Calculated properties

compound & space group & system & theory & remark & result & observed \\
\hline
PbSnSeS & Pmm2 & - & BEEF-vdW & - & theoretical band gap 0.0 eV & - \\
Ta$_2$Ti$_3$CN$_4$ & P3m1, #156 & - & MACE-MPA-0 (machine-learned potential) & - & V/N 10 Å^3/atom & - \\
Ag2BeGeO4 & I-4, No. 82 & - & PBEsol & - & harmonic mean of the directional hole effective masses 2.741 mₑ & - \\
ordered Si$_{0.5}$Ge$_{0.1}$Sn$_{0.4}$ & R3m, #160 & at 4 GPa & PBEsol & without LO-TO splitting & highest Γ-point phonon frequency 479 cm⁻¹ & - \\
orthorhombic mercuric oxide & - & +2% biaxial strain in the (001) plane, other dimensions held & HSE06+D3 & - & lowest optical phonon frequency at Γ (imaginary shown as negative) 36.38 cm⁻¹ & - \\
Au$_4$Zn$_3$ & I4/mmm, #139 & - & r²SCAN & - & lowest optical phonon frequency at Γ (imaginary shown as negative) 37.56 cm⁻¹ & - \\
TiNbAlC & P$\bar{6}$m2, #187 & - & PBEsol & - & lowest optical phonon frequency at Γ (imaginary shown as negative) 89.72 cm⁻¹; ab-plane electron-phonon resistivity at 300 K 18.64 micro-ohm cm; phonon contribution to the c-axis resistivity at 300 K 37.58 micro-ohm cm; electron-phonon coupling strength λ 0.221; electronic MFP λ$_e$ (T = 300 K) 10.05 nm & TiNbAlC (P63/mmc): resistivity = 78 μΩ cm (300 K) \\
Be$_2$Zn$_3$S$_4$Se & I$\bar{4}$m2, #119 & - & GW (G₀W₀@r²SCAN) & - & theoretical E$_g$ (direct) 4.255 eV & - \\